AlO$_{3}$V (space group R$\bar{3}$, no. 148) / r2SCAN+rVV10 / m$_{e}$*: 5.02 mₑ
vanadium dioxide(B) / r2SCANh / E$_{f}$: -2.70 eV atom⁻¹ [measured: VO2 (α): formation enthalpy -713.7 kJ/mol (298 K)]
AsIn$_{3}$O$_{7}$ (space group C222$_{1}$, no. 20) / r2SCAN / E$_{f}$: -1.69 eV atom⁻¹
Mg$_{12}$Sc (space group I4/mmm, no. 139) / r2SCAN / magnetic moment per atom: 0.00 Bohr magnetons per atom
Co2Ga3 (space group P-3m1), (11-20) surface / r2SCAN / γ$_{surf}$: 1.41 J/m^2
Ag$_{2}$CdGeS$_{3}$Se(010) surface (space group Cm, no. 8) / the study of adsorption in HSE06+D4 (starting from r2SCAN's structures) / energy of adsorption of CO from the D4-corrected HSE06 hybrid functional: -0.44 eV
cubic calcium zirconate / HSE06 / computed smallest valence-to-conduction band separation at the same k-point: 5.33 eV
scheelite strontium tungstate / r2SCAN, at 300 K with vibrations / mean atomic volume at T = 300 K (r²SCAN, lattice vibrations included): 14.87 Å³/atom
HfWSi (space group Pnma), (210) surface / the study of adsorption in HSE06+D4 (starting from r2SCAN's structures) / ΔE$_{ads}$ of O (HSE06-D4): -2.12 eV
ordered Ba$_{0.875}$Sr$_{0.125}$TiO$_{3}$ (space group I4mm, no. 107), start: r²SCAN / GW (G₀W₀@r2SCAN) / computed band-gap energy: 3.54 eV
CoRu3 (space group P-6m2), (0001) surface / RPBE / ΔE$_{ads}$(CO) at the RPBE level: -1.631 eV
BaO$_{6}$TeZr (space group P$\bar{3}$1c, no. 163) / r2SCAN / energy cost of the most favourable interchange of two atoms of different species: 0.38 eV